compound  symmetry  case  method  remark  result
tetragonal BaYNO  P4/mmm  -  DFT (LDA)  without LO-TO splitting  highest Γ-point phonon frequency 407 1/cm
tetragonal Cs$_{2}$BaCl$_{2}$Br$_{2}$  I4/mmm  -  DFT (LDA)  doubtful: it includes the strain energy of another functional's geometry  heat of formation -2.24 eV per atom
monoclinic ordered Ta$_{5}$Mo$_{0.5}$W$_{0.5}$  C2/m  -0.75% biaxial strain in the (001) plane  TM  -  average DOS within approximately ±0.4 eV of the Fermi level 1.116 states/eV per atom
θ-TaN  P$\bar{6}$m2  +0.75% biaxial strain in the (10-10) plane  PET-MAD-S 1.6 (machine-learned potential)  without LO-TO splitting  highest Γ-point phonon frequency 490 1/cm
tetragonal BaAg$_{2}$Ga$_{2}$  I4/mmm  -  WC  -  heat of formation -0.35 eV per atom
orthorhombic Pd$_{5}$Ag$_{3}$  Cmmm  -0.8% uniaxial strain along [010]  HISS  -  average DOS within approximately ±0.2 eV of the Fermi level 0.397 states/eV per atom; energy relative to the unstrained structure 0.343 meV per atom; σ (uniaxial, tension positive) -0.710 GPa
tetragonal MoZnAl$_{2}$  I4/mmm  -  DFT-r2SCAN  -  calculated E$_{gap}$ 0.00 eV
VGaCo2  P4/mmm  -  SevenNet-l3i5 (machine-learned potential)  -  C11 312.9 GPa; C12 131.4 GPa; C13 184.4 GPa; C33 245.6 GPa; C44 73.65 GPa